Calculated properties

According to PET-OMAD-S (machine-learned potential), trigonal TiTa5C6 (space group P-3m1, No. 164) has an enthalpy of formation of -0.75 eV per atom.